DFT results

Calculations on CdAlNO [Pmc21] (same cell size and shape as ZnAlNO) with MVS yield a calculated minimum direct band gap of 2.714 eV.